Task: estimate the RPBE result for a (0001) slab of IrPt (R3̄m).
Answer: H adsorption energy (RPBE) -0.188 eV, RPBE Ead(CO) -1.14 eV and DFT-RPBE adsorption energy of atomic hydrogen minus that of CO 0.95 eV

Q: What does RPBE give for Ta₅Nb₅W₂ (C2/m)?
A: The H adsorption energy (RPBE) is -0.865 eV.

Q: What does RPBE give for a (100) slab of Zr₂Ti₂Co₂Al₅ (P2/m)?
A: The H adsorption energy (RPBE) is -0.65 eV, the N adsorption energy (RPBE) is -1.70 eV and the hydrogen adsorption energy minus nitrogen adsorption energy calculated with the RPBE functional is 1.06 eV.

Task: estimate the RPBE result for the (001) surface of ScNiB2 (Pnma).
Answer: H adsorption energy (RPBE) -0.35 eV, S adsorption energy (RPBE) -2.222 eV and hydrogen adsorption energy minus sulfur adsorption energy calculated with the RPBE functional 1.87 eV

Q: What does RPBE give for the (111) surface of Fe12SiB5 (Immm)?
A: The H adsorption energy (RPBE) is -0.558 eV.

Task: estimate the RPBE result for a (112̄0) slab of Ce₂Co₁₅Ga₂ (R3̄m).
Answer: H adsorption energy (RPBE) -0.73 eV, N adsorption energy (RPBE) -1.35 eV and hydrogen adsorption energy minus nitrogen adsorption energy calculated with the RPBE functional 0.62 eV

Q: What does RPBE give for a (022̄1) slab of Li₃Cu₇P₄ (R3m) (slab: large)?
A: The H adsorption energy (RPBE) is 0.062 eV.

Task: estimate the RPBE result for the (114) surface of Mn5Zn2Si (I4/mmm) (slab: large).
Answer: H adsorption energy (RPBE) -0.74 eV, N adsorption energy (RPBE) -0.79 eV and hydrogen adsorption energy minus nitrogen adsorption energy calculated with the RPBE functional 0.05 eV

Task: estimate the RPBE result for Hf₃BN₂ (Immm).
Answer: H adsorption energy (RPBE) -0.37 eV, RPBE Ead(NH) -0.71 eV and DFT-RPBE adsorption energy of atomic hydrogen minus that of NH 0.35 eV

Q: What does RPBE give for a (001) slab of ZrSnTe (P4/nmm)?
A: The H adsorption energy (RPBE) is 0.63 eV, the RPBE Ead(OH) is 0.10 eV and the DFT-RPBE adsorption energy of atomic hydrogen minus that of OH is 0.53 eV.

Q: What does RPBE give for wurtzite magnesium telluride (P6₃mc)?
A: The H adsorption energy (RPBE) is 1.70 eV.

Task: estimate the RPBE result for a (0001) slab of Ba₂Ca₄Co₆I₃ (P6̄m2).
Answer: H adsorption energy (RPBE) -0.34 eV, S adsorption energy (RPBE) -1.513 eV and hydrogen adsorption energy minus sulfur adsorption energy calculated with the RPBE functional 1.17 eV

Task: estimate the RPBE result for a (010) slab of CrB-type strontium monogermanide (Cmcm).
Answer: H adsorption energy (RPBE) -0.01 eV

Task: estimate the RPBE result for a (0001) slab of Ti₂IrGa₃ (P6₃/mmc) (slab: large).
Answer: H adsorption energy (RPBE) -0.44 eV, RPBE Ead(OH) -1.33 eV and DFT-RPBE adsorption energy of atomic hydrogen minus that of OH 0.89 eV

Q: What does RPBE give for the (20-1) surface of Ba3CuZn3 (C2/m) (remark: relaxed again to an a axis 6% longer than its try's)?
A: The H adsorption energy (RPBE) is -0.25 eV.

Task: estimate the RPBE result for a (001) slab of NaMn₂N₃ (Cmc2₁).
Answer: H adsorption energy (RPBE) -0.28 eV, RPBE Ead(OH) -0.45 eV and DFT-RPBE adsorption energy of atomic hydrogen minus that of OH 0.17 eV

Task: estimate the RPBE result for a (100) slab of WMoNiP₃ (C2/m).
Answer: H adsorption energy (RPBE) -0.39 eV

Q: What does RPBE give for a (210) slab of NbPdSi (Pnma)?
A: The H adsorption energy (RPBE) is -0.43 eV, the S adsorption energy (RPBE) is -1.892 eV and the hydrogen adsorption energy minus sulfur adsorption energy calculated with the RPBE functional is 1.46 eV.

Q: What does RPBE give for the (101) surface of YIrAl (Pnma)?
A: The H adsorption energy (RPBE) is -0.575 eV, the RPBE Ead(CO) is -1.77 eV and the DFT-RPBE adsorption energy of atomic hydrogen minus that of CO is 1.20 eV.

Task: estimate the RPBE result for a (100) slab of ThCu₄Al₈ (I4/mmm).
Answer: H adsorption energy (RPBE) -0.47 eV